Simulation summary

- a Si dangling bond (backed by three O) with As in place of the Si near the interface of SiO2 on Si0.5Ge0.5(001) strained to Si, 3.2 Å into the amorphous SiO2 from interface 2: r²SCAN (remark: one site in one model; shallow levels aren't counted) charge state stable throughout the band gap of Si₀.₅Ge₀.₅ 0.00 e